DFT results

crystal & space group & functional & calculated band-gap energy [eV] \\
\hline
Li$_2$MgF$_4$ & R-3m & HSE06 & 8.26 \\
TcF$_4$ & I4/mmm & HSE06 & 2.64 \\
Ag$_3$Sn$_3$Ge$_2$As$_6$ & I-43m & HSEsol & 1.26 \\
RhB & P6$_3$/mmc & r2SCAN & 0.00 \\
Li$_2$Ca$_3$O$_4$ & R-3m & HSE06 & 5.71 \\
YInO$_2$ & R3m & HSE06 & 1.36 \\
CsGeBi & Pnma & HSE06 & 1.96 \\
GaPa3N6 & Cmc21 & r²SCANh & 2.77 \\
ordered Cs$_{0.5}$K$_{0.5}$InSb$_4$ & P2 & HSE06 & 1.59 \\
ZrNbN2 & I41/amd & r2SCAN & 0.00 \\
Cs4BaSr3Sb3AsO12 & P3 & G0W0 with spin-orbit coupling & 4.94 \\
SrSnN$_2$ & R-3m & r²SCAN+rVV10 & 1.55 \\
Ba$_2$Mg$_{12}$Ge$_7$ & P-6 & HSE06 & 0.14 \\
Y$_8$Pt$_8$O$_{27}$ & Pmm2 & DD-r²SCANH with spin-orbit coupling & 1.16 \\
La$_4$O$_4$(O$_2$)$_3$ & C2/m & r²SCAN+rVV10 & 0.49 \\
Cs$_2$RbAg$_2$GaS$_4$ & P2$_1$/c & r²SCAN+rVV10 & 2.29 \\